DFT results

MoTi₃C₂Si₂ in #25 by HSE => calculated VBM–CBM gap 0.00 eV
In₂AlAs₂Sb in #119, at 3 GPa by r²SCAN => lowest optical phonon frequency at Γ (imaginary shown as negative) 39.51 cm^-1, mean κ_lat (T = 300 K) 10.23 W/(m·K), κ_L perpendicular to c at room temperature 12.07 W/(m·K), isotopically pure lattice thermal conductivity κ_pure at room temperature, averaged over x, y and z 10.26 W/(m·K)
YZr₂N₃ in #164 by r²SCAN+SOC => density of states N(E) averaged over approximately E_F ± 0.2 eV 0.262 states/eV per atom
CrAlF₆ in #148 by PBEsol+U => harmonic average of the effective mass of holes over crystal directions 3.506 m0, max. atomic spin moment m_s 2.850 Bohr magnetons
hafnon (hafnium silicate), +3% biaxial strain in (001), no Poisson relaxation by LAK => calculated direct band gap 5.904 eV
VCuPd₂ in #123 by GGA-PBEsol (remark: doubtful: the cell and its end members may not have kept one structure) => ΔE_mix vs. P4/mmm VCu₃ and P4/mmm VPd₃ -76.56 meV per atom
KNa₂Sb in #225 by HSE => formation enthalpy -0.50 eV per atom
YPtSn in P63mc by LDA => average volume per atom 21.1 Å³ per atom